First-principles data

- surface step CH3CH* + O* → CH2CH* + OH* on the (10-11) face of ruthenium: harmonic transition-state theory on RPBE//rev-vdW-DF2 log10 of the site-normalized forward rate constant in s⁻¹ at unit coverages, 200 °C -2.0, log10 of the site-normalized forward rate constant in s⁻¹ at unit coverages, 300 °C 0.5, log10 of the site-normalized forward rate constant in s⁻¹ at unit coverages, 400 °C 2.3, log10 of the reverse rate constant in s⁻¹ at 300 °C, per site at unit coverages 5.5
- decomposition of surface-bound CH2CHCCH to surface-bound CH2CHCC and hydrogen adatom on Mo(110): harmonic transition-state theory on r²SCAN+rVV10//rev-vdW-DF2 (remark: the same calculation in rev-vdW-DF2 missed its lab check on barriers) base-10 logarithm of the forward reaction rate constant in s⁻¹ at 200 °C 2.4, base-10 logarithm of the forward reaction rate constant in s⁻¹ at 300 °C 4.4, base-10 logarithm of the forward reaction rate constant in s⁻¹ at 400 °C 5.7, log10 of the reverse rate constant in s⁻¹ at 300 °C, per site at unit coverages 2.9, log10 of the reactive uptake coefficient per gas-surface collision at T = 300 °C 0.0